First-principles data

Lu2Ni12P7 in P-6, #174
functional: PW91
density of states within about 0.4 eV of the Fermi level: 0.501 states/eV per atom